{"formula": "single gas-phase pair of neutral P and Cu atoms", "case": "lowest electronic state found, classical scattering, repulsive part of the potential, vs. center-of-mass energy", "xc": "scalar-relativistic CCSD(T)", "remark": "not checked against measurements", "momentum-transfer cross section (at 100 eV) [Å²]": 2.89, "momentum-transfer cross section (at 300 eV) [Å²]": 1.76, "momentum-transfer cross section (at 1000 eV) [Å²]": 0.911, "momentum-transfer cross section (at 3000 eV) [Å²]": 0.426}
{"formula": "glassy InGaZnO4", "case": "O atom (bonded to 2 In and 1 Ga; 3.54 Å from the defect) at an O vacancy holding two H (charge 0; as one H on metal and a hydroxyl; the missing O was bonded to 3 In; nearest metals In at 2.0 Å, In at 2.1 Å, In at 2.3 Å, Zn at 3.0 Å and Zn at 3.2 Å)", "xc": "HSE06 on r2SCAN geometries", "remark": "such values missed their lab check; a learned potential made the glass; it may ionize in a larger cell; includes a lasting rearrangement of the glass", "quadrupole coupling C_Q of ¹⁷O [MHz]": 5.22}
{"formula": "free-standing (101) slab of polar orthorhombic (Pca21) ZrO2 with 12 cation layers", "case": "polar axis along c, clean surfaces, labeled by the as-cut polarization", "xc": "PBEsol on r2SCAN+rVV10 geometries", "remark": "not checked against measurements", "energy of the crystal that it was cut from relative to the bulk monoclinic (P21/c) phase [meV per cation]": 52.3}
{"formula": "MoSi2 (molybdenum disilicide)", "sg": "I4/mmm", "case": "migration of the gold interstitial", "xc": "r²SCAN", "Bader charge of Au (in the lowest state) [e]": -2.55, "magnetic moment of Au (in the lowest state) [μB]": 0.0, "relaxation volume (in the lowest state) [Å³]": 29.2, "shortest Au-Si distance (in the lowest state) [Å]": 2.23, "shortest Au-Mo distance (in the lowest state) [Å]": 2.67}
{"formula": "B4-type AlN with 8.33% of its cation sites occupied by La, columnar dopant ordering along the c axis", "case": "unstressed, Al44La4N48 simulation cell, collective (uniform) polarization switching through a layered hexagonal intermediate structure", "xc": "HSE06 on r2SCAN+rVV10 geometries", "remark": "not checked against measurements", "switching barrier [meV per formula unit]": 299.8}
{"formula": "bare monoclinic HfO2(-111)", "case": "N atom (bonded to 2 C and Hf, and to Hf of the surface; one of 2 alike) of intact adsorbed Hf(NMe2)4, coverage 0.76 per nm²", "xc": "r2SCAN ΔSCF on r2SCAN+rVV10 geometries", "remark": "not checked against measurements", "core-level N 1s binding-energy shift (relative to N bonded to 2 C and Hf in gaseous Hf(NMe2)4) [eV]": -0.13, "initial-state part of the N 1s shift (relative to N bonded to 2 C and Hf in gaseous Hf(NMe2)4) [eV]": 0.89, "final-state (screening) part of the N 1s shift (relative to N bonded to 2 C and Hf in gaseous Hf(NMe2)4) [eV]": -1.02}
{"formula": "silicon in place of an tungsten atom in amorphous W2N", "case": "site-averaged", "xc": "r²SCAN", "remark": "not checked against measurements; a learned potential made the glass", "substitution energy (against bulk Si and bulk W) [eV]": -0.73}
{"formula": "AlH3* on Ru(0001)", "xc": "rev-vdW-DF2", "remark": "this method missed its lab check on binding energies", "harmonic free energy of adsorption at 10 Pa (200 °C) [eV]": -2.49, "harmonic free energy of adsorption at 10 Pa (300 °C) [eV]": -2.25, "harmonic free energy of adsorption at 10 Pa (400 °C) [eV]": -2.01}